First-principles data

* wurtzite Si0.5Ge0.5: HSE03+SOC computed bandgap 0.8 eV [experiment: Si0.5Ge0.5 (alloy, amorphous): optical gap = 1.43 eV (film, hydrogenated a-Si,Ge:H, about 50 at.% Ge, magnetron sputtered, Tauc plot)]
* CaLiBi (P4/nmm): DFT-PBEsol min. optical phonon freq. at Γ (imag. as negative) 56.76 cm-1
* Co2PBi (P-6m2), on the lattice of Co2PSb: DFT (LDA) computed bandgap 0.0 eV
* ordered NaCl0.8Br0.2 (I4/mmm): PBE+D3(BJ) (remark: doubtful) reciprocal of the direction-averaged inverse hole effective mass 1.528 m_0
* AgLiTa2O6 (Cmmm): DFT-PBE average volume per atom 12 Å³/atom
* ordered CuS0.6Se0.4 (R3m): DFT-PBE electronic DOS in a window of about ±0.2 eV centered on the Fermi energy 0.858 states/eV per atom
* ordered Hf0.25Ti0.75Si0.75Ge0.25 (Pm), +2.4% biaxial strain in the (010) plane: DFT-PBE maximum first-shell bond length around titanium 2.936 angstrom, εzz (z normal to the (010) plane) -1.827 %
* HfZrTi2Si8 (Cm), +2.4% biaxial strain in the (001) plane: DFT-PBE a-axis length 7.406 angstrom, lattice constant b 7.421 angstrom, length of lattice vector c 7.212 angstrom, mass density 5.116 g cm⁻³, mean NN distance 2.585 angstrom, shortest bond length from Si to its first coordination sphere 2.441 angstrom
* Ga7Sb2As5 (R3m): DFT-PBE mass density 5.133 g cm⁻³, mean NN distance 2.514 angstrom, a-axis length 4.166 angstrom, length of lattice vector c 71.42 angstrom, average distance from the Sb site to its 4 nearest neighbors 2.628 angstrom
* CrMoO6 (P4/n): DFT-PBE (remark: doubtful) highest phonon frequency at q = 0 for the cell used in the calculation 1031 cm-1
* Ti6AlSiC4 (P-6m2), +3% biaxial strain in the (0001) plane: DFT-PBE a-axis length 3.170 angstrom, length of lattice vector c 17.90 angstrom, mass density 4.161 g cm⁻³, mean NN distance 2.250 angstrom, shortest bond length from Al to its first coordination sphere 2.911 angstrom, maximum first-shell bond length around aluminum 3.170 angstrom [experiment: unstrained Ti3Si0.5Al0.5C2 (alloy, P63/mmc): density = 4.35 g/cm³ (polycrystal, 298 K)]
* Si5Ge7 (P3): DFT (LDA) min. optical phonon freq. at Γ (imag. as negative) 69.77 cm-1